First-principles data

## surface-hydroxylated anatase TiO₂(001) (4.7 OH_t/nm²), C atom (in C2H5O; bonded to 3 H and C) of the adsorbed product of the step OH* + EtOH → OEt* + H2O, at a coverage of 0.78/nm²
PBEsol ΔSCF on r2SCAN+rVV10 geometries results
remark: not checked against measurements; the real surface's full reconstruction is left out; the product may have lower forms
ΔBE C 1s (ref. C bonded to 3 H and C in gas-phase EtOH): -0.73 eV

## bare Rh(111) slab, C atom (in C2H4; bonded to 2 H and C, and to Rh of the surface; one of 2 alike) of the adsorbed product of the step Et* → CH2=CH2* + H* (earlier: Et is adsorbed alone), at a coverage of 1.01/nm²
r2SCAN ΔSCF on r2SCAN+rVV10 geometries results
remark: not checked against measurements; the product may have lower forms
E_B(C 1s) + Φ(adsorbate-free surface) − E_B(C 1s, C bonded to 3 H and C in C₂H₆ gas): -1.85 eV
initial-state contribution to the C 1s core-level shift relative to C bonded to 3 H and C in gas-phase C₂H₆ (work function of the adsorbate-free surface added): 1.87 eV
C 1s binding-energy shift due to final-state screening (relative to C with bonds to 3 H and C in C₂H₆ vapour, after adding the adsorbate-free surface's work function): -3.72 eV

## Al₂O₃ (amorphous, 7.2 surface OH per nm²), C atom (in a molecule with no bond to the surface; bonded to 2 H, C and Ru; one of 2 alike) of intact adsorbed tricarbonyl(2,3-dimethylbutadiene)ruthenium, at a coverage of 0.90/nm²
HSE06 ΔSCF on r2SCAN+rVV10 geometries results
remark: not checked against measurements; one small patch, and a learned potential made the glass; the surface is metastable, as it has a lower form
core-level C 1s binding-energy shift (relative to C bonded to 2 H, C and Ru in gaseous Ru(dmbd)(CO)3): -0.43 eV

## amorphous SiO2 with 4.1 OH per nm², C atom (in a molecule with no bond to the surface; bonded to 2 H, O and C; C-O 1.44 Å, C-C 1.51 Å) of intact adsorbed (3-aminopropyl)triethoxysilane, coverage 0.69 per nm²
r2SCAN ΔSCF on r2SCAN+rVV10 geometries results
remark: not checked against measurements; one small patch, and a learned potential made the glass; the surface is metastable, as it has a lower form
core-level C 1s binding-energy shift (relative to C bonded to 2 H, O and C in gaseous APTES): 0.03 eV
initial-state part of the C 1s shift (relative to C bonded to 2 H, O and C in gaseous APTES): 0.76 eV

## bare Ru(0001) slab, C atom (bonded to 3 H and C; one of 6 alike) of intact adsorbed SiH2(NHtBu)2, at a coverage of 0.63/nm²
RPBE ΔSCF on r2SCAN+rVV10 geometries results
remark: not checked against measurements; at best metastable, as a reacted form is lower
core-level C 1s binding-energy shift (relative to C bonded to 3 H and C in gaseous SiH2(NHtBu)2, after adding the adsorbate-free surface's work function): -0.48 eV

## clean Si₀.₅Ge₀.₅(100)-p(2×2) with buckled dimers, C atom (in C6H18N3Sn; bonded to 3 H and N; one of 6 alike) of reacted Sn(NMe2)4 (split into C6H18N3Sn (on Ge and Si) and C2H6N (on Si)), at a coverage of 0.82/nm²
r2SCAN ΔSCF on r2SCAN+rVV10 geometries results
remark: not checked against measurements; one random arrangement of the alloy; other products may be lower
C 1s core-level shift (CLS) referenced to C with 3 H and one N as bonded neighbors in the isolated Sn(NMe2)4 molecule: -0.50 eV
C 1s XPS binding energy shift due to initial-state effects, relative to C attached to 3 H and N in tetrakis(dimethylamino)tin (TDMASn) vapor: 1.29 eV
ΔE_FS(C 1s) relative to C bonded to 3 H and N in gaseous Sn(NMe2)4: -1.79 eV

## β-Si₃N₄(0001) surface with 6.0 NH₂ and 6.0 NH groups per nm², C atom (in C5HF6O2, which has no bond to the surface; bonded to 3 F and C; one of 2 alike) of reacted hexafluoroacetylacetone (enol) (split into C5HF6O2 (with no bond to the surface) and H (on N)), at a coverage of 0.67/nm²
HSE06 ΔSCF on r2SCAN+rVV10 geometries results
remark: not checked against measurements; other products may be lower
carbon 1s core-level shift relative to C bonded to 3 F and C in hexafluoroacetylacetone vapour, averaged over 2 such atoms: -2.97 eV

## SiO₂ on the polar planes of SiC (4H polytype), C atom (bonded to 1 H at 1.09 Å and 3 Si at 1.85 to 1.86 Å; bonded to the added H; 3.9 Å into the 4H-SiC from the interface at the Si face (0001) of 4H-SiC) at a Si vacancy with added 2 H (charge -2; 3.4 Å into the 4H-SiC from the interface at the Si face (0001) of 4H-SiC) in a stack
r2SCAN ΔSCF on HSE06 geometries results
remark: atoms' shifts narrowly missed their lab check; one small model of the interface
C 1s core-level shift relative to the same atom in the defect-free structure: -0.96 eV